We ran r²SCAN on a (100)-oriented RuTb₂B₆ surface [Pbam] (top layer B, then B (out of TbB) and B) and found that its electron work function is 4.7 eV. We ran r²SCAN on a (201̄)-oriented Ag₂Ca₃Sr₂ surface [C2/m] (top layer Ca, then Ag, Ca and Ag) and found that its electron work function is 2.8 eV. When a (011̄1)-oriented NbTaC surface [P3m1] (top layer Ta, then C) is calculated with r²SCAN, the electron work function is 4.5 eV. When a (010)-oriented NbTi₅O₁₂ surface [C2/m] (top layer 3 O, then Ti₅NbO₆) is calculated with r²SCAN, the electron work function is 4.9 eV. When a (0001)-oriented InZnYb surface [P6₃/mmc] (top layer Yb, then ZnIn) is calculated with r²SCAN, the electron work function is 2.7 eV. We ran r²SCAN on the (100) surface of YMgAu2 [Fm-3m] (ending in 2 Au over YMg) and found that its electron work function is 4.4 eV. We ran r²SCAN on a (001)-oriented RuV₂ surface [I4/mmm] (top layer Ru, then V) and found that its electron work function is 4.1 eV. We ran r²SCAN on a (0001)-oriented AlIr₃Y₂ surface [R3̄m] (top layer Al, then Y) and found that its electron work function is 3.6 eV.